[DFT (PBEsol)] ZrSi3O8 (space group Cmmm), neutral Si vacancy (site 2 of 2), 24-atom cell (remark: doubtful: the moment doesn't fit the electron count, so bands are partly filled on this k-mesh): net spin magnetisation per cell = 2.304 Bohr magnetons, largest local spin magnetic moment μ_spin = 0.586 Bohr magnetons
[r2SCAN+rVV10] IrSF, Pb substituting for Ir in a sheet, 1 in 12: net spin magnetisation per cell = 1 Bohr magnetons, largest local spin magnetic moment μ_spin = 0.093 Bohr magnetons
[DFT (PBEsol)] tetragonal Al2ZnGeN4 (space group I-42m, No. 121), Bi replacing Ge, site fraction 1/5: net spin magnetisation per cell = 0.926 Bohr magnetons, largest local spin magnetic moment μ_spin = 0.154 Bohr magnetons
[r2SCAN meta-GGA] tetragonal ZnAg2Cl4 (space group I-4, No. 82), Au replacing Zn, site fraction 1/5: net spin magnetisation per cell = 1 Bohr magnetons, largest local spin magnetic moment μ_spin = 0.244 Bohr magnetons
[rVV10] orthorhombic AgC6F5 (space group Cmcm, No. 63), B replacing C (site 1 of 4), 4.17% B doping: net spin magnetisation per cell = 1 Bohr magnetons, largest local spin magnetic moment μ_spin = 0.116 Bohr magnetons
[MS2] orthorhombic Al2SiO5 (space group Pnnm, No. 58), Sb replacing Si, site fraction 1/4: net spin magnetisation per cell = 1 Bohr magnetons
[DFT-LDA] monoclinic V2MgO2F6 (space group C2, No. 5), neutral native O interstitial, 33-atom simulation cell: net spin magnetisation per cell = 6 Bohr magnetons, largest local spin magnetic moment μ_spin = 1.058 Bohr magnetons
[r2SCAN+D3(BJ)] tetragonal GaZn2LiSe4 (space group I-42m, No. 121), Ti replacing Ga, site fraction 1/4: net spin magnetisation per cell = 1 Bohr magnetons, largest local spin magnetic moment μ_spin = 0.858 Bohr magnetons
[EV93] orthorhombic VNiO4 (space group Imma, No. 74), W replacing vanadium, site fraction 1/6: net spin magnetisation per cell = 6.928 Bohr magnetons, largest local spin magnetic moment μ_spin = 1.033 Bohr magnetons
[r2SCAN meta-GGA] triclinic CuSiF6 (space group P-1, No. 2), O replacing F (site 1 of 3), 16.7% O doping: net spin magnetisation per cell = 2 Bohr magnetons, largest local spin magnetic moment μ_spin = 0.838 Bohr magnetons
[HISS] La2VIr4Si3 (space group P-4m2), Ge substituting for Si (5-fold site), 1 in 9 (remark: doubtful): net spin magnetisation per cell = 5.225 Bohr magnetons
[r2SCAN+rVV10] MnVP2O8F2 (space group P-1), neutral O interstitial, 28-atom cell: net spin magnetisation per cell = 8 Bohr magnetons, largest local spin magnetic moment μ_spin = 3.432 Bohr magnetons
[r2SCAN+D3(BJ)] monoclinic RuTiO3 (space group P21/m, No. 11), Cd replacing Ti, site fraction 1/8: net spin magnetisation per cell = 2 Bohr magnetons, largest local spin magnetic moment μ_spin = 0.907 Bohr magnetons
[r2SCAN meta-GGA] In3GaAs4 (space group Pm), neutral As interstitial, 32-atom cell: net spin magnetisation per cell = 1 Bohr magnetons, largest local spin magnetic moment μ_spin = 0.274 Bohr magnetons
[DFT (PBEsol)] TlMnAlF6 (space group P312), neutral Tl interstitial, 27-atom cell: net spin magnetisation per cell = 14 Bohr magnetons, largest local spin magnetic moment μ_spin = 4.330 Bohr magnetons
[MS1] α-MoTe2, Ca replacing Mo, site fraction 1/8 (remark: doubtful: the moment doesn't fit the electron count, so bands are partly filled on this k-mesh): net spin magnetisation per cell = 2.257 Bohr magnetons, largest local spin magnetic moment μ_spin = 0.454 Bohr magnetons
[DFT (PBEsol)] monoclinic ThSrK2S4 (space group P2/m, No. 10), neutral K vacancy (site 1 of 2), 48-atom simulation cell (remark: doubtful): net spin magnetisation per cell = 0.399 Bohr magnetons, largest local spin magnetic moment μ_spin = 0.100 Bohr magnetons
[DFT (PBEsol)] BaTiO3 (space group Amm2), Au substituting for Ti, 1 in 6: net spin magnetisation per cell = 1 Bohr magnetons, largest local spin magnetic moment μ_spin = 0.349 Bohr magnetons
[GAM] orthorhombic Al2SnO4 (space group Ama2, No. 40), neutral Cu at an interstitial site, 42-atom simulation cell: net spin magnetisation per cell = 1 Bohr magnetons, largest local spin magnetic moment μ_spin = 0.181 Bohr magnetons
[DFT (PBEsol)] monoclinic Sc2C3N6 (space group C2/m, No. 12), neutral Sc vacancy, 33-atom simulation cell: net spin magnetisation per cell = 2.946 Bohr magnetons, largest local spin magnetic moment μ_spin = 0.163 Bohr magnetons
[DFT-LDA] monoclinic WO3 (space group P21/c, No. 14), Sn replacing W (site 1 of 2), site fraction 1/8 (remark: doubtful: the moment doesn't fit the electron count, so bands are partly filled on this k-mesh): net spin magnetisation per cell = 1.326 Bohr magnetons, largest local spin magnetic moment μ_spin = 0.104 Bohr magnetons
[AM05] monoclinic Ga2S3, Sb replacing S (site 1 of 3), site fraction 1/24: net spin magnetisation per cell = 0.998 Bohr magnetons, largest local spin magnetic moment μ_spin = 0.267 Bohr magnetons
[r2SCAN meta-GGA] monoclinic MgSr2PoO6 (space group C2/m, No. 12), Br replacing Po, site fraction 1/4: net spin magnetisation per cell = 1 Bohr magnetons, largest local spin magnetic moment μ_spin = 0.133 Bohr magnetons
[DFT (PBEsol)] orthorhombic InHg2CsTe4 (space group I222, No. 23), neutral Cs vacancy, 32-atom simulation cell (remark: doubtful): net spin magnetisation per cell = 0.003 Bohr magnetons, largest local spin magnetic moment μ_spin = 0.000 Bohr magnetons
[r2SCAN meta-GGA] Mg2PN3 (space group Cmc21), Sb substituting for Mg, 1 in 16: net spin magnetisation per cell = 1 Bohr magnetons, largest local spin magnetic moment μ_spin = 0.177 Bohr magnetons
[HSE06 hybrid DFT] ilmenite-type CuVO3 (space group R-3), Pb substituting for V, 1 in 8: net spin magnetisation per cell = 1 Bohr magnetons
[r2SCAN meta-GGA] tetragonal ordered Mg0.5Cd0.25Hg0.25Te (space group I-4, No. 82), Sb replacing Te, site fraction 1/16 (remark: doubtful): net spin magnetisation per cell = 1 Bohr magnetons, largest local spin magnetic moment μ_spin = 0.270 Bohr magnetons
[PBEsol+SOC] pyrite-type PbO2, Zn replacing Pb, 12.5% Zn doping: net spin magnetisation per cell = 2.074 Bohr magnetons, largest local spin magnetic moment μ_spin = 0.214 Bohr magnetons, largest orbital moment magnitude on any atom = 0.007 Bohr magnetons
[PBEsol+D3] K2CO3 (space group P21/c), neutral K vacancy (12-fold site), 24-atom cell: net spin magnetisation per cell = 1 Bohr magnetons, largest local spin magnetic moment μ_spin = 0.131 Bohr magnetons
[TASK] hexagonal Mg3BN3 (space group P63/mmc, No. 194), Ge replacing B, 25% Ge doping: net spin magnetisation per cell = 1.048 Bohr magnetons, largest local spin magnetic moment μ_spin = 0.195 Bohr magnetons
[DFT (PBEsol)] rhombohedral CrTi4C2N3 (space group R3m, No. 160), F replacing N (site 1 of 3), site fraction 1/12 (remark: doubtful): net spin magnetisation per cell = 6.501 Bohr magnetons
[rVV10] orthorhombic ReVMo2Te8 (space group Imm2, No. 44), neutral Te vacancy (site 2 of 4), 24-atom simulation cell (remark: doubtful: the moment doesn't fit the electron count, so bands are partly filled on this k-mesh): net spin magnetisation per cell = 1.284 Bohr magnetons, largest local spin magnetic moment μ_spin = 0.682 Bohr magnetons